amorphous InGaZnO4 of low density (5.53 g/cm³), 24 Ga atoms, defect-free, quenched sample 8 by DFT-r2SCAN (remark: such values missed their lab check; a learned potential made the glass) => mean absolute ⁷¹Ga quadrupolar coupling constant C_Q over all sites 16.1 MHz, mean absolute value of C_Q (eQV_zz/h) for ⁷¹Ga in the 20 GaO4 units 16.0 MHz, mean absolute value of C_Q (eQV_zz/h) for ⁷¹Ga in the 4 GaO5 units 17.0 MHz
amorphous In-Ga-Zn oxide (In:Ga:Zn = 3:1:2), 12 Ga atoms, defect-free, quenched sample 2 by HSE06 on r²SCAN geometries (remark: such values missed their lab check; a learned potential made the glass) => mean absolute ⁷¹Ga quadrupolar coupling constant C_Q over all sites 18.1 MHz, mean absolute value of C_Q (eQV_zz/h) for ⁷¹Ga in the 6 GaO4 units 19.2 MHz, mean absolute value of C_Q (eQV_zz/h) for ⁷¹Ga in the 5 GaO5 units 16.5 MHz
amorphous phase of In-Ga-Zn-O with 10:1:1 cation stoichiometry, 6 Ga atoms, defect-free, quenched sample 1 by LAK on r²SCAN geometries (remark: such values missed their lab check; a learned potential made the glass) => mean absolute ⁷¹Ga quadrupolar coupling constant C_Q over all sites 17.0 MHz, mean absolute value of C_Q (eQV_zz/h) for ⁷¹Ga in the 5 GaO4 units 16.0 MHz
amorphous Ga2O3, 72 Ga atoms, defect-free, quenched sample 3 by DFT-r2SCAN (remark: such values missed their lab check; a learned potential made the glass) => mean absolute ⁷¹Ga quadrupolar coupling constant C_Q over all sites 17.3 MHz, mean absolute value of C_Q (eQV_zz/h) for ⁷¹Ga in the 29 GaO4 units 17.6 MHz, mean absolute value of C_Q (eQV_zz/h) for ⁷¹Ga in the 40 GaO5 units 17.1 MHz, mean absolute value of C_Q (eQV_zz/h) for ⁷¹Ga in the 3 GaO6 units 16.9 MHz
a-InGaO (In:Ga = 1:1), 36 Ga atoms, defect-free, quenched sample 1 by LAK on r²SCAN geometries (remark: such values missed their lab check; a learned potential made the glass) => mean absolute ⁷¹Ga quadrupolar coupling constant C_Q over all sites 16.4 MHz, mean absolute value of C_Q (eQV_zz/h) for ⁷¹Ga in the 21 GaO4 units 17.5 MHz, mean absolute value of C_Q (eQV_zz/h) for ⁷¹Ga in the 13 GaO5 units 14.2 MHz
a-GaZnO (Ga:Zn = 2:1), 48 Ga atoms, defect-free, quenched sample 2 by LAK on r²SCAN geometries (remark: such values missed their lab check; a learned potential made the glass) => mean absolute ⁷¹Ga quadrupolar coupling constant C_Q over all sites 16.8 MHz, mean absolute value of C_Q (eQV_zz/h) for ⁷¹Ga in the 37 GaO4 units 17.8 MHz, mean absolute value of C_Q (eQV_zz/h) for ⁷¹Ga in the 10 GaO5 units 13.0 MHz
amorphous phase of In-Ga-Zn-O with 4:2:3 cation stoichiometry, 16 Ga atoms, defect-free, quenched sample 5 by HSE06 on r²SCAN geometries (remark: such values missed their lab check; a learned potential made the glass) => mean absolute ⁷¹Ga quadrupolar coupling constant C_Q over all sites 15.1 MHz, mean absolute value of C_Q (eQV_zz/h) for ⁷¹Ga in the 13 GaO4 units 16.4 MHz, mean absolute value of C_Q (eQV_zz/h) for ⁷¹Ga in the 3 GaO5 units 9.40 MHz
amorphous In-Ga-Zn oxide (In:Ga:Zn = 2:2:1), 28 Ga atoms, defect-free, quenched sample 3 by LAK on r²SCAN geometries (remark: such values missed their lab check; a learned potential made the glass) => mean absolute ⁷¹Ga quadrupolar coupling constant C_Q over all sites 17.1 MHz, mean absolute value of C_Q (eQV_zz/h) for ⁷¹Ga in the 18 GaO4 units 18.0 MHz, mean absolute value of C_Q (eQV_zz/h) for ⁷¹Ga in the 10 GaO5 units 15.6 MHz
amorphous In-Ga-Zn oxide (In:Ga:Zn = 3:1:1), 14 Ga atoms, defect-free, quenched sample 1 by DFT-r2SCAN (remark: such values missed their lab check; a learned potential made the glass) => mean absolute ⁷¹Ga quadrupolar coupling constant C_Q over all sites 17.0 MHz, mean absolute value of C_Q (eQV_zz/h) for ⁷¹Ga in the 6 GaO4 units 16.2 MHz, mean absolute value of C_Q (eQV_zz/h) for ⁷¹Ga in the 7 GaO5 units 16.5 MHz
a-InGaO (In:Ga = 1:2), 48 Ga atoms, defect-free, quenched sample 2 by DFT-r2SCAN (remark: such values missed their lab check; a learned potential made the glass) => mean absolute ⁷¹Ga quadrupolar coupling constant C_Q over all sites 16.8 MHz, mean absolute value of C_Q (eQV_zz/h) for ⁷¹Ga in the 29 GaO4 units 16.9 MHz, mean absolute value of C_Q (eQV_zz/h) for ⁷¹Ga in the 14 GaO5 units 14.5 MHz, mean absolute value of C_Q (eQV_zz/h) for ⁷¹Ga in the 5 GaO6 units 22.2 MHz
a-GaZnO (Ga:Zn = 1:1), 36 Ga atoms, defect-free, quenched sample 2 by r²SCAN with semicore states (remark: such values missed their lab check; a learned potential made the glass) => mean absolute ⁷¹Ga quadrupolar coupling constant C_Q over all sites 18.4 MHz, mean absolute value of C_Q (eQV_zz/h) for ⁷¹Ga in the 27 GaO4 units 17.5 MHz, mean absolute value of C_Q (eQV_zz/h) for ⁷¹Ga in the 9 GaO5 units 21.2 MHz
a-GaZnO (Ga:Zn = 5:1), 60 Ga atoms, defect-free, quenched sample 2 by HSE06 on r²SCAN geometries (remark: such values missed their lab check; a learned potential made the glass) => mean absolute ⁷¹Ga quadrupolar coupling constant C_Q over all sites 17.4 MHz, mean absolute value of C_Q (eQV_zz/h) for ⁷¹Ga in the 39 GaO4 units 18.3 MHz, mean absolute value of C_Q (eQV_zz/h) for ⁷¹Ga in the 21 GaO5 units 15.8 MHz
amorphous phase of In-Ga-Zn-O with 5:1:6 cation stoichiometry, 6 Ga atoms, defect-free, quenched sample 2 by HSE06 on r²SCAN geometries (remark: such values missed their lab check; a learned potential made the glass) => mean absolute ⁷¹Ga quadrupolar coupling constant C_Q over all sites 19.1 MHz, mean absolute value of C_Q (eQV_zz/h) for ⁷¹Ga in the 5 GaO4 units 18.2 MHz
amorphous In-Ga-Zn oxide (In:Ga:Zn = 2:3:1), 36 Ga atoms, defect-free, quenched sample 2 by LAK on r²SCAN geometries (remark: such values missed their lab check; a learned potential made the glass) => mean absolute ⁷¹Ga quadrupolar coupling constant C_Q over all sites 16.3 MHz, mean absolute value of C_Q (eQV_zz/h) for ⁷¹Ga in the 23 GaO4 units 17.0 MHz, mean absolute value of C_Q (eQV_zz/h) for ⁷¹Ga in the 12 GaO5 units 15.3 MHz